Simulation summary

At the r2SCAN level, TaPd2Cu (space group Pmmn, orthorhombic) shows a single-crystal elastic constant C11 of 351 GPa, a single-crystal elastic constant C12 of 121 GPa, a single-crystal elastic constant C13 of 156 GPa, a single-crystal elastic constant C22 of 375 GPa, a single-crystal elastic constant C23 of 153 GPa and a single-crystal elastic constant C33 of 357 GPa.
At the r2SCAN level, Ca2Pt6As (space group C2/m) shows a single-crystal elastic constant C11 of 243 GPa, a single-crystal elastic constant C12 of 100 GPa, a single-crystal elastic constant C13 of 120 GPa, a single-crystal elastic constant C22 of 258 GPa, a single-crystal elastic constant C23 of 118 GPa and a single-crystal elastic constant C33 of 201 GPa.
According to r2SCAN, YNi5Ge3 (space group Pnma, orthorhombic) has an orbital-resolved DOS at EF for Y 4d (eV⁻¹ per Y atom) of 0.52, an orbital-resolved DOS at EF for Ni 3d (eV⁻¹ per Ni atom) of 0.48, an orbital-resolved DOS at EF for Ge 4s (eV⁻¹ per Ge atom) of 0.021 and an orbital-resolved DOS at EF for Ge 4p (eV⁻¹ per Ge atom) of 0.30.
At the r2SCAN level, LaHo2TaO7 (space group Cmcm, orthorhombic) shows a Ta quadrupolar coupling constant CQ (absolute value) of 2339 MHz and a highest-frequency Ta NQR line of 499 MHz.
According to r2SCAN+rVV10, Sc5PTe5 (space group C2/m, monoclinic) has an incompressibility of 62 GPa.
At the r2SCAN shifted to the HSE06 gap level, BaSc2(SeO3)4 (space group P-1, triclinic) shows a static index of refraction (electronic only) of 1.82, an electronic contribution to the dielectric constant of 3.33, a RI at 589 nm of 1.86, a zero-frequency electronic birefringence Δn(0) of 0.119, a birefringence at 589 nm of 0.129 and an Abbe value of 38.
According to r2SCAN, Ca2Au3Al (space group Cm) has a single-crystal elastic constant C11 of 95.2 GPa, a single-crystal elastic constant C12 of 67.7 GPa, a single-crystal elastic constant C13 of 51.0 GPa, a single-crystal elastic constant C22 of 110 GPa, a single-crystal elastic constant C23 of 67.1 GPa and a single-crystal elastic constant C33 of 88.6 GPa.
At the r2SCAN level, TlCr4VS8 (space group Cm, monoclinic) shows a B/G of 1.58, a speed of longitudinal sound waves of 4.97 km s⁻¹, a transverse sound velocity of 2.91 km s⁻¹, a Debye velocity of 3.23 km s⁻¹, a TD of 363 K and a minimum phonon thermal conductivity of 0.86 W/(m·K).
At the r2SCAN+U+rVV10 level, C7H11NNiO8 (space group P-1, triclinic) shows a N magnetic moment of 0.03 μB.
According to r2SCAN, Y2Ru2Ge (space group C2/c, monoclinic) has a reflectance at 450 nm of 53 %, a reflectance at 550 nm of 53 %, a reflectance at 633 nm of 55 % and a reflectance at 650 nm of 55 %.
According to r2SCAN, Ba6NiAg (space group P-31c, trigonal) has a shear modulus μ of 6.2 GPa, an E-modulus of 15.9 GPa, a Poisson's ratio of 0.27, a D_calc of 3.94 g/cc, a bulk modulus (K) of 11.7 GPa and an AU of 0.61.
According to r2SCAN+rVV10, BaPdSb3 (space group Cmcm, orthorhombic) has a density of states at the Fermi energy of 0.40 per eV per atom.
At the r2SCAN+rVV10 level, La4GeSbS2 (space group P2/m, monoclinic) shows a wavelength of the dip in reflectivity of 630 nm and a reflectance R(λ_dip) of 29 %.
At the r2SCAN level, La2MnC4 (space group Ibam) shows a density of states at the Fermi energy of 0.39 per eV per atom.
According to r2SCAN+rVV10, CsTcBr6 (space group C2/m, monoclinic) has a worst-axis ρ0λ of 307 ×10⁻¹⁶ Ω m² and a spin polarization P of the electric current of 6 %.
According to r2SCAN, Y3ScAl8 (space group P3m1, trigonal) has an incompressibility of 87 GPa.